First-principles data

tetragonal RuPt in P4/mmm, neutral vacant platinum site, 32-site supercell / PBEsol / average DOS within approximately ±0.4 eV of the Fermi level 1.320 states/eV per atom
CsCl-type PdMg / LAK / average DOS within approximately ±0.4 eV of the Fermi level 0.377 states/eV per atom